formula	functional	result
Σ5 (310) CSL boundary in Mo with S-for-Mo substitution at the large-volume site	PET-MAD (a learned potential)	segregation energy per defect -2.17 eV; boundary energy -0.569 J/m²; excess volume 0.990 Å
a Σ5 twist (100) grain boundary in Cu, second form	PET-MAD (a learned potential)	boundary energy 1.06 J/m²; excess volume 0.428 Å
As for Si in plane 1 (site 4, with 3 Ti and 3 Si as neighbours) at a contact of amorphous Ti0.50Si0.50 on Si, wide sample 1	DFT (r2SCAN)	volume added by the dopant 4.11 Å³; energy left once the dopant is taken out -0.00030 eV; volume change left once the dopant is taken out, in size 0.12 Å³